formula & symmetry & system & theory & remark & ω_max(Γ) [cm⁻¹] \\
\hline
WMo2 & P-3m1 & +0.5% biaxial strain in the (0001) plane & PET-MAD-S 1.6 (machine-learned potential) & without LO-TO splitting & 195 \\